Calculated properties

Q: What does HSE06 give for TiSiC2 (P6_3mc, No. 186) ((10-10) biaxial strain, ε∥ = -4.5%, ε⊥ = 0)?
A: The calculated smallest direct gap is 1.563 eV.